Calculated properties

According to DFT-r2SCAN, a Zn atom (bonded to 5 O at 1.94 to 2.23 Å) in low-density non-crystalline InGaZnO<sub>4</sub> (mass density 5.53 g/cm³) (defect-free, quenched sample 2) (remark: such values missed their lab check; a learned potential made the glass) has a quadrupole coupling C_Q of ⁶⁷Zn of 16.1 MHz and a field-gradient asymmetry η of 0.85.